First-principles data

formula  symmetry  case  method  frequency at 50% cumulative lattice thermal conductivity [cm⁻¹]  frequency at 90% cumulative lattice thermal conductivity [cm⁻¹]
CsCuS₄  P2₁2₁2₁  temp. 300 K  r2SCAN+rVV10  33  87
Cs4Co3F10  P-1  at 300 K  r2SCAN+U  29  148
V₃As₂O₉  P4bm  temp. 600 K  r2SCAN+U+rVV10  65  256
Sc₂VO₄(AsO₄)  I-4m2  temp. 300 K  r2SCAN meta-GGA  98  282